TaTiW4Mo2 (P-4m2)
functional: PET-MAD-S 1.6 (machine-learned potential)
incompressibility: 203 GPa

LiLuNiSn (F-43m), -1% biaxial strain in the (001) plane
functional: r2SCAN
calculated bandgap energy: 0.5 eV

W2NbAl (P42/mmc)
functional: PET-OMAD-S (machine-learned potential)
incompressibility: 210 GPa

ordered Sn0.75Ge0.25Te (Pm)
functional: rVV10
E_form: -0.2 eV/atom

Ca5NbO6 (C2/m), +2.4% uniaxial strain along [100], other dimensions held
functional: r2SCAN
lowest Γ-point phonon frequency excluding acoustic modes (imaginary reported as negative): 56.19 1/cm

HfPtSe3Te (P3m1), biaxial ε∥ = +0.75%, (0001) plane
functional: rVV10
average volume per atom: 26 A^3/atom

Sc2RhZn3 (R-3m)
functional: PBEsol
intrinsic resistivity at 300 K: 48 uOhm cm

GaSb3As4 (P-3m1)
functional: MS-B86bl
N(E) within ~0.2 eV of EF: 0.417 states/eV per atom

cesium hexafluoroaurate (R-3m), biaxial ε∥ = -0.5%, (0001) plane
functional: HSE06
a-axis length: 8.142 Å
lattice parameter c: 8.211 Å
mass density: 4.691 g/cm³
⟨dNN⟩: 2.056 Å
smallest first-neighbour distance of gold: 1.895 Å
d_max from Au to its first coordination shell: 1.895 Å

CsGaBr3 (C2/m)
functional: DD-r²SCANH
calculated direct band gap: 5.674 eV

Na2HgBr2I2 (P1)
functional: r2SCAN
remark: without LO-TO splitting
top zone-centre optical mode: 183 1/cm

BiTeF (P63mc), biaxial ε∥ = +2%, (0001) plane
functional: r2SCAN
remark: without LO-TO splitting
top zone-centre optical mode: 205 1/cm

LaYAgZn (P4mm)
functional: SCAN+rVV10
remark: doubtful: the cell isn't fully relaxed
E_form: -0.4 eV/atom

ZrHf2S3Se3 (P3m1)
functional: optB88-vdW
conduction-band effective mass: 0.57 mₑ

Ga3AlN3As (R3m)
functional: optB88-vdW
remark: doubtful: the gap is so narrow that the bands may be crossed or inverted
calculated bandgap energy: 0.0 eV

MgHfIrAl (F-43m)
functional: PET-MAD-S 1.6 (machine-learned potential)
average volume per atom: 16 A^3/atom

TiSnPtTe6 (P3m1)
functional: rVV10
average volume per atom: 29 A^3/atom

Cs2SrCd2S4 (C2/m)
functional: SevenNet-l3i5 (machine-learned potential)
average volume per atom: 32 A^3/atom

GaCu3 (Pm-3m)
functional: r2SCAN
remark: without LO-TO splitting
top zone-centre optical mode: 232 1/cm

Cu2HgO4 (I41/amd)
functional: r2SCAN
calculated bandgap energy: 0.7 eV

BaPb2F6 (Immm)
functional: r2SCAN
a-axis length: 4.264 Å
lattice parameter b: 6.008 Å
lattice parameter c: 12.72 Å
mass density: 6.785 g/cm³
⟨dNN⟩: 2.566 Å
smallest first-neighbour distance of lead: 2.548 Å

beryllium oxide (P63/m)
functional: HSE06
calculated bandgap energy: 8.3 eV
expt.: BeO (bromellite, P63mc): band gap = 10.2 eV

Hg2CuSbS4 (I-42m)
functional: PBEsol
conduction-band effective mass: 0.45 mₑ

ordered InSBr0.5I0.5 (Pmm2)
functional: r²SCAN+D3(BJ)
remark: without LO-TO splitting
top zone-centre optical mode: 331 1/cm

MgCdInBi (Pmmm), -2.4% uniaxial strain along [001]
functional: r²SCAN+SOC
average volume per atom: 25 A^3/atom

Ca2SeF2 (Fmmm)
functional: HSE06
calculated bandgap energy: 3.6 eV

MgB2GeO6 (R-3)
functional: PBEsol
static dielectric constant κ: 9

2H-niobium diselenide
functional: r²SCAN+D3(BJ)
lowest Γ-point phonon frequency excluding acoustic modes (imaginary reported as negative): 18.92 1/cm

ZnTl2SiSe4 (I-42m)
functional: r2SCAN
E_form: -0.6 eV/atom

ordered MnAl0.5In0.5 (P4/mmm)
functional: PBEsol
N(E) within ~0.4 eV of EF: 0.609 states/eV per atom
spin polarization ratio near the Fermi energy: -38.63 %
maximum zone-centre vibrational frequency of the computational cell: 319.4 1/cm
highest spin magnetic moment among all atomic sites: 2.620 Bohr magnetons
ΔE_mix vs. P4/mmm MnAl and P4/mmm MnIn: 59.02 meV per atom

cristobalite-type PNO (I212121)
functional: HSE06+BSE
binding energy of the lowest zero-momentum exciton: 1.169 eV
energy of the first bright exciton: 6.029 eV
refractive index at 589 nm including excitonic effects: 1.819

Cs6AgAuO2 (P-6m2)
functional: AM05
remark: doubtful: it includes the strain energy of another functional's geometry
E_form: -0.6 eV/atom